DFT results

QSGW with the vertex run on CaGeN2 (I-42d, #122) finished: bandgap E_g (QSGW + vertex) = 4.73 eV, smallest direct gap in vertex-corrected quasiparticle self-consistent GW = 4.73 eV
QSGW with the vertex run on chalcopyrite CdSiP2 finished: bandgap E_g (QSGW + vertex) = 2.22 eV, smallest direct gap in vertex-corrected quasiparticle self-consistent GW = 2.22 eV; vs experiment: band gap 2.2 eV (chalcopyrite, 298 K), smallest direct gap 2.75 eV (chalcopyrite, 300 K, electroreflectance)
QSGW with the vertex run on Li2CdSe2 (P3m1) finished: bandgap E_g (QSGW + vertex) = 2.75 eV, smallest direct gap in vertex-corrected quasiparticle self-consistent GW = 2.75 eV
QSGW with the vertex run on NaLiV2O6 (R3, #146) finished: bandgap E_g (QSGW + vertex) = 4.41 eV, smallest direct gap in vertex-corrected quasiparticle self-consistent GW = 4.68 eV
QSGW with the vertex run on Ca4BiSbO (I4mm, #107) finished: bandgap E_g (QSGW + vertex) = 2.16 eV, smallest direct gap in vertex-corrected quasiparticle self-consistent GW = 2.40 eV